Q: What does r2SCAN+rVV10 give for a C atom (bonded to 2 H, N and C; one of 8 alike) of intact adsorbed Hf(NEt2)4 on OH-terminated m-HfO$_{2}$($\bar{1}$11) (terminal OH: 2.3 nm⁻², bridging OH: 2.3 nm⁻²) (areal coverage of 0.57 per square nanometer) (remark: at best metastable, as a reacted form is lower)?
A: The d_C-H is 1.10 angstrom, the d_C-N is 1.45 angstrom, the carbon–carbon bond length is 1.53 angstrom and the height relative to the topmost heavy atom of the surface before adsorption is 2.5 angstrom.